First-principles data

Task: estimate the optPBE-vdW result for AgIn2PSe2 (I-4m2, No. 119) (+1% biaxial strain in the (001) plane).
Answer: energy relative to the unstrained cell 0.843 meV/atom and mean in-plane stress, positive in tension 0.476 GPa

Task: estimate the r²SCAN+rVV10 result for Ga2In2PSb3 (P3m1, No. 156) (+1.6% uniaxial strain along [0001], other dimensions held).
Answer: energy relative to the unstrained cell 2.732 meV/atom and uniaxial stress, positive in tension 1.833 GPa

Task: estimate the LDA result for O4Sn3 (P21/c, No. 14) (-1% uniaxial strain along [001]).
Answer: energy relative to the unstrained cell 0.484 meV/atom and uniaxial stress, positive in tension -0.906 GPa

Task: estimate the r2SCAN result for O8Sc3Y (Cm, No. 8) (-1.6% biaxial strain in the (010) plane).
Answer: energy relative to the unstrained cell 4.626 meV/atom and mean in-plane stress, positive in tension -4.090 GPa

Q: What does r2SCAN give for Cu2SrTe2 (I4/mmm, No. 139) (-1.2% uniaxial strain along [100])?
A: The energy relative to the unstrained cell is 1.039 meV/atom and the uniaxial stress, positive in tension is -1.140 GPa.

Q: What does r2SCAN give for CdTe5Zn4 (P3m1, No. 156) (-1% biaxial strain in the (0001) plane)?
A: The energy relative to the unstrained cell is 1.818 meV/atom and the mean in-plane stress, positive in tension is -0.994 GPa.

Q: What does vdW-DF2 give for clausthalite (PbSe) (+2.4% biaxial strain in the (110) plane, other dimensions held)?
A: The energy relative to the unstrained cell is 10.50 meV/atom and the mean in-plane stress, positive in tension is 2.034 GPa.

Task: estimate the PBEsol result for Al4AsInP4 (R3m, No. 160) (+1% uniaxial strain along [1-100]).
Answer: energy relative to the unstrained cell 0.750 meV/atom and uniaxial stress, positive in tension 1.104 GPa

Q: What does SevenNet-l3i5 (machine-learned potential) give for Au2Ga2Te3Se (C2) (-1.2% biaxial strain in the (001) plane)?
A: The energy relative to the unstrained cell is 1.268 meV/atom and the mean in-plane stress, positive in tension is -0.560 GPa.

Task: estimate the SevenNet-0 (machine-learned potential) result for Cs3AgTe (P63/m) (-1.5% uniaxial strain along [0001]).
Answer: energy relative to the unstrained cell 0.901 meV/atom and uniaxial stress, positive in tension -0.384 GPa

Q: What does LDA give for SSe3Sn5Te (R3m, No. 160) (+1.5% uniaxial strain along [0001])?
A: The energy relative to the unstrained cell is 0.902 meV/atom and the uniaxial stress, positive in tension is 0.756 GPa.

Task: estimate the r2SCAN result for K2HgSnSe4 (I-42m) (+3% biaxial strain in the (001) plane, other dimensions held).
Answer: energy relative to the unstrained cell 7.605 meV/atom and mean in-plane stress, positive in tension 1.298 GPa

Q: What does r2SCAN give for Al3CuGaInO8 (R3m, No. 160) (-1.5% biaxial strain in the (0001) plane, other dimensions held)?
A: The energy relative to the unstrained cell is 6.390 meV/atom and the mean in-plane stress, positive in tension is -6.958 GPa.

Task: estimate the PBEsol result for Mg5ZnO6 (P-3m1) (+2.25% biaxial strain in the (0001) plane, other dimensions held).
Answer: energy relative to the unstrained cell 11.22 meV/atom and mean in-plane stress, positive in tension 8.488 GPa

Q: What does r2SCAN give for MnRe3Ga4Si4 (I4mm) (+3% uniaxial strain along [110], other dimensions held)?
A: The energy relative to the unstrained cell is 13.60 meV/atom and the uniaxial stress, positive in tension is 10.59 GPa.

Task: estimate the r²SCAN+D4 result for CuAlCOCl4 (P-1) (-1% uniaxial strain along [100]).
Answer: energy relative to the unstrained cell 0.119 meV/atom and uniaxial stress, positive in tension -0.171 GPa

Task: estimate the r2SCAN result for beta-N4Si3 (P63/m, No. 176) (-1% uniaxial strain along [0001]).
Answer: energy relative to the unstrained cell 1.760 meV/atom and uniaxial stress, positive in tension -5.447 GPa

Q: What does PBEsol give for AlCa3Ga2NbO14Si2 (C2, No. 5) (+1% uniaxial strain along [100])?
A: The energy relative to the unstrained cell is 0.409 meV/atom and the uniaxial stress, positive in tension is 1.098 GPa.

Q: What does r2SCAN give for Ba2PbF6 (Immm) (+1.6% biaxial strain in the (010) plane, other dimensions held)?
A: The energy relative to the unstrained cell is 4.359 meV/atom and the mean in-plane stress, positive in tension is 2.219 GPa.

Task: estimate the PBEsol result for PtS (P42/mmc) (-4.5% biaxial strain in the (100) plane, other dimensions held).
Answer: energy relative to the unstrained cell 111.1 meV/atom and mean in-plane stress, positive in tension -23.64 GPa

Q: What does SevenNet-0 (machine-learned potential) give for MgAl2GeN4 (I-42m) (+3% biaxial strain in the (100) plane)?
A: The energy relative to the unstrained cell is 13.13 meV/atom and the mean in-plane stress, positive in tension is 6.018 GPa.

Task: estimate the r2SCAN result for Heusler TiFe2Sn (Fm-3m) (+1.8% shear strain between [001] and [110]).
Answer: energy relative to the unstrained cell 1.766 meV/atom and shear stress 2.340 GPa

Q: What does r2SCAN give for Cd5S4Se (Cm, No. 8) (+4.5% uniaxial strain along [010])?
A: The energy relative to the unstrained cell is 7.347 meV/atom and the uniaxial stress, positive in tension is 2.005 GPa.

Task: estimate the PBEsol result for GeSi (P-3m1, No. 164) (-0.75% biaxial strain in the (0001) plane).
Answer: energy relative to the unstrained cell 1.532 meV/atom and mean in-plane stress, positive in tension -1.562 GPa

Q: What does PBEsol give for B7NP6 (I-4m2) (-1.2% uniaxial strain along [001])?
A: The energy relative to the unstrained cell is 1.647 meV/atom and the uniaxial stress, positive in tension is -3.977 GPa.

Q: What does r2SCAN give for scheelite-type O4ScV (I41/a, No. 88) (-2% biaxial strain in the (110) plane)?
A: The energy relative to the unstrained cell is 4.187 meV/atom and the mean in-plane stress, positive in tension is -3.098 GPa.

Q: What does rigid-ion Morse (force field) give for bronze-phase O2Ti (+0.5% uniaxial strain along [001]) (remark: doubtful: it relaxed to a cell whose proportions differ from the given one's by over 8%)?
A: The energy relative to the unstrained cell is 0.097 meV/atom and the uniaxial stress, positive in tension is 0.420 GPa.

Q: What does r²SCAN+SOC give for La2NaO6Ta (P21/c, No. 14) (-2.4% biaxial strain in the (010) plane)?
A: The energy relative to the unstrained cell is 9.338 meV/atom and the mean in-plane stress, positive in tension is -4.653 GPa.

Task: estimate the PET-OMat-S (machine-learned potential) result for AlGaN2 (R3m, No. 160) (+1% biaxial strain in the (0001) plane).
Answer: energy relative to the unstrained cell 3.009 meV/atom and mean in-plane stress, positive in tension 4.240 GPa

Task: estimate the r2SCAN result for MgIn2SeS3 (P1) (+3.6% uniaxial strain along [100], other dimensions held).
Answer: energy relative to the unstrained cell 4.309 meV/atom and uniaxial stress, positive in tension 1.434 GPa

Task: estimate the CHGNet 0.3.0 (machine-learned potential) result for Cl5F3Pd2 (Cm, No. 8) (-3.6% biaxial strain in the (001) plane, other dimensions held).
Answer: energy relative to the unstrained cell 5.842 meV/atom and mean in-plane stress, positive in tension -1.361 GPa

Q: What does r2SCAN give for Ca3OSi (Imma, No. 74) (-1.2% uniaxial strain along [010])?
A: The energy relative to the unstrained cell is 1.210 meV/atom and the uniaxial stress, positive in tension is -1.576 GPa.